bare (-111) surface of monoclinic HfO2, surface O atom (bonded to H and 2 Hf; 0.1 Å above the adsorbate-free surface's top heavy atom) beside reacted hexafluoroacetylacetone (enol) (split into C5HF6O2 (on Hf) and H (on O)), adsorbed at an areal density of 0.76/nm² by HSE06 ΔSCF on r2SCAN+rVV10 geometries (remark: its lab check passed, but had no case like this; other products may be lower) -> O 1s binding energy (referenced to the vacuum level of the adsorbate-free surface, calibrated to one measured line) 537.11 eV, ΔEB(O 1s) relative to the substrate line 1.62 eV
(101) surface of α-cristobalite SiO2 with a single-silanol density of 4.9 nm⁻², surface O atom (bonded to H and Si, and to Y of the adsorbate; 0.1 Å above the adsorbate-free surface's top heavy atom) beside intact adsorbed Y(MeCp)3, adsorbed at an areal density of 0.61/nm² by r2SCAN ΔSCF on r2SCAN+rVV10 geometries (remark: its lab check passed, but had no case like this) -> O 1s binding energy (referenced to the vacuum level of the adsorbate-free surface, calibrated to one measured line) 538.65 eV, ΔEB(O 1s) relative to the substrate line 0.67 eV, initial-state contribution to the O 1s core-level shift relative to the substrate peak 0.69 eV, ΔBE_final(O 1s) vs. substrate peak -0.02 eV